DFT results

With GGA-PBEsol, we obtain for MgZnIn4O8 (space group F-43m) a calculated direct gap E_g,dir of 1.604 eV.
With SevenNet-0 (machine-learned potential), we obtain for ordered SnZr0.5Ti0.5O3 (space group Fm-3m, no. 225) a mean atomic volume of 13.5 Å³ per atom.
With GGA-PBE, we obtain for NaCuSc2Te4 (space group P4/mmm, no. 123) a lowest zone-centre optic mode frequency (negative when imaginary) of -55.14 1/cm.
With SevenNet-l3i5 (machine-learned potential), we obtain for Mo6NiSe8 (space group R-3, no. 148) a formation enthalpy of -0.42 eV atom⁻¹.
Calculations on an isolated sheet of ordered In0.5Ga0.5Se with GGA-PBE yield a calculated bandgap energy of 1.36 eV.
Calculations on ordered Cd0.5Zn0.5Se0.75Te0.25 (space group Cm, no. 8) ((001) plane strained biaxially by -4.5%, remaining dimensions unchanged) with r²SCAN yield a calculated bandgap energy of 0.88 eV.
With GGA-PBEsol, we obtain for BaPbTi2O6 (space group Pmm2, no. 25) (shear strain of +4.5% between the [001] and [010] directions) (remark: doubtful) a harmonic mean of the directional hole effective masses of 0.896 m_0.
Calculations on Ca3Ni3Cu5Sn4 (space group P63mc) with GGA-PBE yield a formation enthalpy of -0.31 eV atom⁻¹.
With r²SCAN, we obtain for TaReS4 (space group P-6m2, no. 187) a magnetization M of 0.07 μB/atom.
With GGA-PBEsol, we obtain for CdHg2Se3 (space group C2, no. 5) a calculated direct gap E_g,dir of 0.794 eV.
With r²SCAN, we obtain for γ-copper iodide (space group F-43m, no. 216) (ε_biax = -0.75% in the (111) plane) a m_e* of 0.18 m_0. Experimentally, unstrained CuI (γ, zincblende, F-43m) has an electron mass of 0.3 m_e.
With GGA-PBEsol, we obtain for ordered HfSbTe0.5Se0.5 (space group P21/m, no. 11) (pressure: 3 GPa) a DOS near E_F (about ±0.4 eV) of 0.450 states/eV per atom.
With revPBE, we obtain for WVN2 (space group P3m1) (+3.6% shear strain between [1-100] and [11-20]) a DOS near E_F (about ±0.2 eV) of 0.868 states/eV per atom, a strain energy per atom of 3.574 meV atom⁻¹ and a tangential stress of 2.667 GPa.
Calculations on AuCuP (space group P4/nmm, no. 129) with PET-OMat-S (machine-learned potential) (remark: without LO-TO splitting) yield a highest phonon wavenumber at q = 0 (without LO–TO splitting) of 356 1/cm.
With GGA-PBEsol, we obtain for YAl3N4 (space group P-43m, no. 215) (pressure: 4 GPa) a mean atomic volume of 11.9 Å³ per atom.
Calculations on YIn2AlO6 (space group R3, no. 146) (ε = +1.6% along [0001], all other strain components zero) with MACE-MPA-0+D3(BJ) (machine-learned potential) yield a strain energy per atom of 2.360 meV atom⁻¹ and an applied uniaxial stress (σ > 0 for tension) of 3.836 GPa.